Calculated properties

Compound, Symmetry, System, Method, Remark, Result, observed
Fe3B2, P4/mbm, -, PBEsol+SOC, -, "density of states within about 0.2 eV of the Fermi level 0.829 states/eV per atom; largest spin moment on one atom 1.825 μB; largest orbital moment on one atom, in size 0.046 μB", -
In2SnI4, C2/m, -, PET-OMat-S (machine-learned potential), -, volume 46.9 Å³ per atom, -
CdI2-type SnSe2, -, -0.75% equibiaxial strain in (10-10), r2SCAN+rVV10, -, calculated band gap 0.82 eV, unstrained SnSe2 (P-3m1): band gap 1.02 eV
In2AgAu3Sn3, P3m1, -, DFT (LDA), -, calculated band gap 0.00 eV, -
Kr, Fm-3m, -, PET-OMAD-S+D3(BJ) (machine-learned potential), -, energy relative to the hcp structure 1.57 meV/atom, -
CuAg7, Fm-3m, -1% equibiaxial strain in (100), DFT (PBEsol), -, "density of states within about 0.2 eV of the Fermi level 0.272 states/eV per atom; energy relative to the unstrained cell 2.224 meV/atom; mean in-plane stress, positive in tension -2.123 GPa", -
PdPtNi4B2, Amm2, +1.6% biaxial strain in the (001) plane, DFT (PBEsol), -, calculated band gap 0.00 eV, -
Mn3STe2, Imm2, on the lattice of Zn3STe2, DFT (r2SCAN), -, mean distance to the nearest neighbour 2.450 Å; mean distance from the Mn site to its 4 nearest neighbours 2.551 Å, -
Hg6STe5, P3m1, -, PET-MAD-S 1.6 (machine-learned potential), without LO-TO splitting, highest zone-center phonon frequency 234 cm⁻¹, -
ordered Al0.625Ga0.375As, Pmm2, -, DFT (r2SCAN), -, density 4.289 g/cm³; mean distance to the nearest neighbour 2.455 Å; lattice constant a 4.013 Å; lattice constant b 8.027 Å; lattice constant c 11.34 Å; mean distance from the Al site to its 4 nearest neighbours 2.455 Å, -
CdGeBi2, I-42d, with the lattice vectors of HgGeBi2, DFT (r2SCAN), -, density of states within about 0.2 eV of the Fermi level 0.074 states/eV per atom, -
MnTaSe3, P21/m, -, r2SCAN+rVV10, doubtful: it relaxed to a cell whose proportions differ from the given one's by over 8%, formation energy -0.86 eV per atom, -
YGaH6, Fm-3m, -, SevenNet-0 (machine-learned potential), -, lowest optical phonon at the zone centre (negative if imaginary) -257.2 cm⁻¹, -
Cs2AgAuS2, P-6m2, -, DFT (PBEsol), -, shear modulus (Hill average) 14.11 GPa; Young's modulus (Hill average) 37.81 GPa; elastic constant C11 74.10 GPa; elastic constant C12 55.95 GPa; elastic constant C13 16.27 GPa; elastic constant C33 51.94 GPa, -
Mn5C2, C2/c, -, DFT (PBEsol), -, formation energy -0.20 eV per atom, -
Ca5PdAg4, P4/mmm, under uniaxial strain of +0.5% in the [100] direction, hybrid DFT (HSE06), -, calculated band gap 0.00 eV, -
PbCdSe2, P3m1, at 4 GPa, DFT (PBEsol), -, hole mass (harmonic mean over directions) 0.721 m_e, -
CO2, Pa-3, at 6 GPa, evGW0@PBEsol, -, calculated smallest direct gap 11.10 eV, -
Sc4Ag2ZnAl, R-3m, -, hybrid DFT (HSE06), -, volume 19.9 Å³ per atom, -
Al6NP3As2, Pm, -, MACE-MPA-0+D3(BJ) (machine-learned potential), -, formation energy -0.56 eV per atom, -
TiTaCo4Ni2, Pmm2, -, DFT (LDA), -, net magnetic moment 0.00 μB per atom, -
Sc2Co3Sn2, R3m, -, PET-OMat-S (machine-learned potential), -, bulk modulus 117 GPa, -
Ti2SnPtS8, P3m1, -, r2SCAN+rVV10, -, formation energy -1.05 eV per atom, -
Zr2NbSb, Ama2, -, PET-OMAD-S (machine-learned potential), -, volume 20.1 Å³ per atom, -